According to DFT-r2SCAN, TiNiP (P6̄2m, no. 189) has a unscreened plasma energy of free electrons of 2.61 eV, a least unscreened plasma energy over polarisations of 2.10 eV, a lowest plasmon of 20.92 eV, a sunlight absorbed by an opaque piece of 49 %, a daylight through a 10 nm film of 25 % and a width of hyperbolic range of 0.00 eV.
According to DFT-r2SCAN, NbIrP (P6̄2m, no. 189) has a reflectance (450 nm) of 48 %, a reflectance (550 nm) of 50 %, a reflectance (633 nm) of 56 % and a reflectance (650 nm) of 55 %.
According to DFT-r2SCAN, YPd₃Ga₂ (P6/mmm, no. 191) has a permittivity at 633 nm (ε1) of -5.1 and a permittivity at 633 nm (ε2) of 12.
At the DFT-r2SCAN level, La₃Ga₂Ge₂ (C2/m, no. 12) shows an absorption of a small sphere in water (400 to 700 nm) of 15 μm²/μm³ and an absorption of a small sphere in water (700 to 1350 nm) of 5.7 μm²/μm³.
According to DFT-r2SCAN, Pr3Si2O7Cl3 (P21) (remark: 4f levels left out) has a computed least direct gap slope with log volume of -2.28 eV and a hydrostatic bulk modulus of 91.0 GPa.
At the r2SCAN+rVV10 level, C6H22CuN4O8 (P-1) shows a computed least direct gap of 2.32 eV.
At the DFT-r2SCAN level, NbRhGa₂ (P4/mmm, no. 123) shows a plasma frequency of 5.03 eV, a rms Fermi velocity of 5.98 ×10⁵ m/s, a resistivity times mean free path of 12.8 ×10⁻¹⁶ Ω m², a lowest plasma frequency of 4.86 eV, a highest plasma frequency of 5.11 eV and a resistivity times mean free path along best axis of 12.6 ×10⁻¹⁶ Ω m².
At the r2SCAN+U level, LiFeMoO₄Cl (P2₁/m, no. 11) shows a hole mass (along c) of 3.5 m_e.
According to DFT-r2SCAN, Pd₂PtAg (R3m, no. 160) has a site moments (Pt) of 0.26 μB.
According to r2SCAN+U, TiV₂O₆ (C2/m, no. 12) has an electron density of states mass of 8.2 m_e, an effective density of conduction states at 300 K of 5.9e+20 per cm³, a distance to the next conduction band of its spin of 0.00 eV, a hole mass of 6.0 m_e, a hole density of states mass of 11 m_e and an effective density of valence states at 300 K of 9.5e+20 per cm³.
At the r2SCAN+U+rVV10 level, monoclinic chromium(III) chloride shows a magnetisation of 0.39 T. In the lab, CrCl3 (phase not stated) shows a saturation magnetisation of 0.388 T.
At the r2SCAN shifted to the HSE06 gap level, iron disulfide (FeS₂) (C2/m, no. 12) shows a computed onset above band gap of 0.83 eV, an onset of direct absorption at 10 per μm of 2.81 eV, a direct absorption at 589 nm of 0.00 per μm and an efficiency of an ideal solar cell 0.5 μm thick by direct absorption of 6.4 %.
According to DFT-r2SCAN, Mg4NiZn (I4/mcm) has a shear modulus of 21.3 GPa, a Young's modulus of 56.8 GPa, a Poisson ratio of 0.33, a density of 3.33 g/cm³, a hydrostatic bulk modulus of 55.9 GPa and a universal anisotropy index of 4.2.
According to DFT-r2SCAN, WCoNi₄ (C2/m, no. 12) has a net magnetic moment of 0.5 μB per atom.
At the r2SCAN+rVV10 level, Si(NH2)2F2 (C2/m) shows a mean Bader basin volume (Si) of 2.7 Å³, a mean Bader basin volume (N) of 13.1 Å³, a mean Bader basin volume (H) of 2.9 Å³ and a mean Bader basin volume (F) of 13.1 Å³.
According to r2SCAN+rVV10, Cs₂Ce₂PaS₆ (C2/m, no. 12) has an energy above hull of 26 meV/atom, a cohesive energy of 5.30 eV/atom, a density of 4.36 g/cm³ and a formation energy with spin-orbit coupling of -2.064 eV/atom.
At the r2SCAN+rVV10 level, Cu2PuCl8 (P-1) shows a formation energy of -1.4 eV per atom.
According to r2SCAN shifted to the HSE06 gap, ZrV₂Se₄ (Cm, no. 8) has a refractive index at long wavelengths of 3.38, an electronic permittivity of 11.4, a refractive index at 589 nm of 3.57, a birefringence at long wavelengths of 0.195, a birefringence at 589 nm of 0.732 and an onset of direct absorption at 1 per μm of 1.20 eV.
At the DFT-r2SCAN level, Ba₅SrO₆ (C2/m, no. 12) shows a hole mass (at 35° from c) of 0.49 m_e, a hole mass (at 35° from the normal to the bc plane) of 3.6 m_e and a hole mass (along b) of 4.0 m_e.
At the DFT-r2SCAN level, Mg2Ag2Au3 (C2/m) shows a computed band gap of 0.0 eV.
According to DFT-r2SCAN, K2HgZn3F12 (C2/m) has a computed band gap with spin-orbit coupling of 0.00 eV.
According to DFT-r2SCAN, Hf₂TiN₂ (C2/m, no. 12) has a states at the Fermi level of 0.37 per eV per atom.
According to DFT-r2SCAN, Ba₂AgO₂Cl₂ (I4/mmm, no. 139) has a plasma frequency of 2.63 eV, a rms Fermi velocity of 7.58 ×10⁵ m/s, a resistivity times mean free path of 54.0 ×10⁻¹⁶ Ω m², a lowest plasma frequency of 0.05 eV, a highest plasma frequency of 3.22 eV and a resistivity times mean free path along best axis of 36.0 ×10⁻¹⁶ Ω m².
According to DFT-r2SCAN, Ta₂MoIr (Fm3̄m, no. 225) has a states at Fermi level with spin-orbit coupling of 0.64 per eV per atom.
According to DFT-r2SCAN, Sc₄MgAg₅ (P4/mmm, no. 123) has a mean Bader basin volume (Sc) of 12.0 Å³, a mean Bader basin volume (Mg) of 6.7 Å³ and a mean Bader basin volume (Ag) of 28.2 Å³.
According to r2SCAN+rVV10, C₁₂H₂AgCl₂N₄ (P2/c, no. 13) has a wavelength (dip in reflectance) of 590 nm and a reflectance (dip in reflectance) of 8 %.
At the r2SCAN with spin–orbit coupling level, NaBaPS₄ (P2₁/m, no. 11) shows a r2SCAN gap with the coupling of 2.71 eV.
At the r2SCAN+rVV10 shifted to the HSE06 gap level, C₄H₁₀N₁₆O₈ (P1̄, no. 2) shows a refractive index at 589 nm (at 11° from b) of 1.62, a refractive index at 589 nm (at 32° from a) of 1.83 and a refractive index at 589 nm (nearly perpendicular to the ab plane) of 2.08.
At the DFT-r2SCAN level, Ca₂PdAuN (P4/mmm, no. 123) shows a bulk modulus of 81 GPa.
At the r2SCAN+rVV10 level, Ba₃La₃YSe₈ (R3̄m, no. 166) shows a mean Bader basin volume (Ba) of 28.5 Å³, a mean Bader basin volume (La) of 23.2 Å³, a mean Bader basin volume (Y) of 15.7 Å³ and a mean Bader basin volume (Se) of 39.2 Å³.
At the DFT-r2SCAN level, BaMg6Tl2 (P4/mmm) shows a nearest neighbours (Mg–Tl) of 2.92 Å, a nearest neighbours (Mg–Mg) of 3.16 Å and a nearest neighbours (Ba–Tl) of 3.74 Å.
According to DFT-HSE06, Co₄Ta₂O₉ (P3̄c1, no. 165) has a computed least direct gap of 3.91 eV and a computed band gap with spin-orbit coupling of 3.90 eV.